With PBE+D3(BJ), we obtain for the neutral Se vacancy (V(Se)) in a sheet of GaSe (gallium(II) selenide) (36-atom simulation cell) an ionization energy of 5.55 eV.
With rSCAN, we obtain for Al2AsP (P3m1) a calculated band gap of 1.94 eV.
With PBEsol, we obtain for a neutral Cu antisite on the Co site (Cu(Co)) in rhombohedral Co1 Cu5 (R-3m) (24-atom supercell, Cu-rich conditions) a formation energy of 2.64 eV.
Calculations on the (11-20) facet of trigonal Al2 N1 P1 (P3m1) (10.5 Å slab) with r2SCAN yield a surface energy of 0.26 J/m².